First-principles data

PBEsol run on (100) ordered Zr₀.₅Ti₀.₅O₂ surface (space group C2/m, No. 12), 12.2 Å film finished: ionization potential = 7.2 eV
HSE06@PBE run on (110) 3C-SiC surface, 9.3 Å film, hydrogen-capped finished: ionization potential = 5.7 eV
LDA run on (101̄0) wurtzite CdTe surface (space group P6₃mc, No. 186), 15.8 Å film finished: ionization potential = 5.4 eV [measured: CdTe (F-43m): ionisation energy 5.7 eV]
r²SCAN run on (112̄0) In₂GaAl₂P₅ surface (space group R3m, No. 160), 6.0 Å film finished: ionization potential = 5.7 eV
r²SCAN run on (0001) K₃P surface (space group P6₃/mmc, No. 194), 15.2 Å film finished: ionization potential = 2.1 eV
r2SCAN+D4 run on (101̄0) wurtzite AlAs surface (space group P6₃mc, No. 186), 6.9 Å film finished: ionization potential = 5.7 eV [measured: AlAs (F-43m): ionisation energy 6 eV]
PBE run on (112̄0) ordered ZnS₀.₅Se₀.₅ surface (space group R3m, No. 160), 5.9 Å film finished: ionization potential = 5.9 eV
r2SCAN+D4 run on (101̄0) MgCd₂Zn₃O₆ surface (space group P31m, No. 157), 15.3 Å film finished: ionization potential = 5.8 eV
PW91 run on Y2Sc3N5 (space group I4/mmm), (110) surface, 9.3 Å film finished: ionization potential = 2.9 eV
HSE06+D3(BJ) run on BiSbSe₂Te, substitutional silicon impurity at the antimony site (Si_Sb) in a sheet, 1 in 7 (remark: doubtful) finished: ionization potential = 5.1 eV
LDA run on 9R-ZnS (space group R3m), (11-20) surface, 5.6 Å film finished: ionization potential = 6.3 eV [measured: ZnS (phase not stated): ionisation energy 7.5 eV (photothreshold)]
HSE06@PBE run on (100) In₂GaP₃ surface (space group I4̄m2, No. 119), 4.1 Å film finished: ionization potential = 5.8 eV
PBEsol+D3 run on lonsdaleite (C) (space group P6₃/mmc, No. 194), (101̄1) surface plane, 4.8 Å film, hydrogen-capped finished: ionization potential = 4.0 eV
PBEsol run on H₂FeO₂, substitutional manganese impurity at the iron site (Mn_Fe) in a sheet, 1 in 7 (remark: doubtful: the cells may differ in a second way, such as a distortion that only some of them made, so their differences needn't come from the stated change) finished: ionization potential = 1.7 eV
PBEsol run on (010) NaBiS₂ surface (space group Fdd2, No. 43), 5.8 Å film finished: ionization potential = 5.0 eV
PBE0@PBE run on (112̄0) CdZnSSe surface (space group P3m1, No. 156), 6.2 Å film finished: ionization potential = 7.1 eV
PBEsol run on (101̄0) Sc₂InN₃ surface (space group P3̄m1, No. 164), 8.4 Å film finished: ionization potential = 3.7 eV
PBE run on (100) Zr₂SnSiO₈ surface (space group I4̄m2, No. 119), 3.4 Å film finished: ionization potential = 6.6 eV
HSE06@PBE run on (010) ordered Sn₀.₅Si₀.₅O₂ surface (space group Cmmm, No. 65), 9.7 Å film finished: ionization potential = 8.3 eV
r²SCAN run on BiSb₃Se₆, substitutional titanium impurity at the antimony site (Ti_Sb) (site 1 of 3) in a sheet, 1 in 6 (remark: doubtful) finished: ionization potential = 5.1 eV
SCAN run on (100) Na₃HF₂ surface (space group C2/m, No. 12), 10.0 Å film finished: ionization potential = 4.7 eV
revPBE+D3(BJ) run on SnSSe (space group P3m1, No. 156), two-dimensional (2D) nanosheet, 2 layers finished: ionization potential = 5.9 eV
PBE run on Ga3AlN4 (space group P3m1), (11-20) surface, 6.4 Å film finished: ionization potential = 5.9 eV
LDA run on BiIr₂NbS₈, neutral iridium-site vacancy (V_Ir) (site 2 of 2) in a sheet, 36-atom cell finished: ionization potential = 5.8 eV